{"compound": "ordered BiSbSe₁.₅Te₁.₅", "space_group": "C2/m", "method": "HSEsol", "remark": "doubtful: it includes the strain energy of another functional's geometry", "mixing enthalpy with respect to C2/m Sb₄Se₃Te₃ and C2/m Bi₄Se₃Te₃ [meV atom⁻¹]": -2.103}